| Crystal | Space group | Case | Functional | Remark | Isotropic ¹³C hyperfine coupling a [MHz] | Axial ¹³C hyperfine coupling b (A∥ = a + 2b) [MHz] |
|---|---|---|---|---|---|---|
| 4H-SiC | P63mc | Be on Si's site next to Mg on Si's site, 4H polytype, charge -1, spin 1/2, on the hexagonal site of Si and the hexagonal site of Si, about C1 symmetry, nucleus: C with 3 Si at 1.83 to 1.85 Å and 1 Mg at 2.12 Å, 3.38 Å from the atom with the most spin | r²SCAN on HSE06 geometries | may be spin-contaminated; in a test radical the isotropic part was over 25% off the all-electron value | 25.0 | 13.2 |
| C | No. 227 | substitutional Fe, charge +1, spin 1/2, about D2d symmetry, nucleus: C with 4 C at 1.54 Å, 3.56 Å from the atom with the most spin, mean of 2 alike | r²SCAN on HSE06 geometries | in a test radical the isotropic part was over 25% off the all-electron value | 0.33 | 0.52 |